Simulation summary

| Crystal | Case | Method | Remark | Change in adsorption energy relative to the clean surface (positive = weaker binding) [eV] |
|---|---|---|---|---|
| SiH2Cl adsorbed on Si-terminated tetragonal MoSi2(112) precovered with 4.0 N(CH3)2 per nm² | periodic surface cell of 1.24 square nanometres | RPBE//rev-vdW-DF2 | the same calculation in rev-vdW-DF2 missed its lab check on clean surfaces; an adsorbed state may be short-lived | 1.00 |
| Ni(CO)4 on Al/Ni-terminated NiAl(110) with 2.1 preadsorbed C2H5 per nm² | periodic surface cell of 0.94 square nanometres | rev-vdW-DF2 | this method missed its lab check on clean surfaces; an adsorbed state may be short-lived; it binds differently on the clean surface | -1.14 |
| Al(C2H5)3(ads) on θ-CuAl2(001) (Al-term., 8.2 Cl/nm² preadsorbed) | periodic surface cell of 1.46 square nanometres | r2SCAN+rVV10//rev-vdW-DF2 | the same calculation in rev-vdW-DF2 missed its lab check on clean surfaces; the surface itself rearranges; it binds differently on the clean surface | 0.66 |
| atomic oxygen bound to Mo(110) in the presence of 1.7 preadsorbed Cp ligands per nm² | periodic surface cell of 1.75 square nanometres | r2SCAN+rVV10//rev-vdW-DF2 | the same calculation in rev-vdW-DF2 missed its lab check on clean surfaces; the clean surface's cell may differ in width | -0.03 |
| SiH3 adsorbed on Ir(111) precovered with 7.8 Si per nm² | 1.03 nm² cell | RPBE//rev-vdW-DF2 | the same calculation in rev-vdW-DF2 missed its lab check on clean surfaces; an adsorbed state may be short-lived | 0.19 |
| Al(CH3)3 adsorbed on Rh(111) with a precoverage of 7.0 CH3 nm⁻² | periodic surface cell of 1.01 square nanometres | rev-vdW-DF2 | this method missed its lab check on clean surfaces; it binds differently on the clean surface | 1.75 |
| NH3_ad on the ruthenium (0001) facet already bearing Cp ligands at a surface density of 1.3 nm⁻² | periodic surface cell of 1.59 square nanometres | rev-vdW-DF2 | this method missed its lab check on clean surfaces; the clean surface's cell may differ in width | 0.16 |
| SiH2I2 adsorbed on Si-terminated CoSi2(111) precovered with 4.0 (Cp) per nm² | 1.49 nm² cell | RPBE//rev-vdW-DF2 | the same calculation in rev-vdW-DF2 missed its lab check on clean surfaces; the clean surface's cell may differ in width | 0.06 |
| SiHCl2 adsorbed on Ni/Si-terminated NiSi(111) precovered with 1.9 (Cp) per nm² | 1.54 nm² cell | rev-vdW-DF2 | this method missed its lab check on clean surfaces; the clean surface's cell may differ in width | -0.17 |
| CO adsorbed on Co/Si-terminated CoSi(100) precovered with 3.8 CO per nm² | periodic surface cell of 1.56 square nanometres | RPBE//rev-vdW-DF2 | the same calculation in rev-vdW-DF2 missed its lab check on clean surfaces; the clean surface's cell may differ in width | 0.03 |
| SiH3CH3 adsorbed on Si-terminated IrSi(011) (axes b < a < c) precovered with 3.2 (Cp) per nm² | periodic surface cell of 1.57 square nanometres | optB88-vdW//rev-vdW-DF2 | the same calculation in rev-vdW-DF2 missed its lab check on clean surfaces; it may split as it lands; the clean surface's cell may differ in width | -0.01 |